crystal & space group & method & ΔH$_{f}$ [eV/atom] \\
\hline
trigonal YLuO$_{3}$ & P3m1 & DFT (PBEsol) & -3.70 \\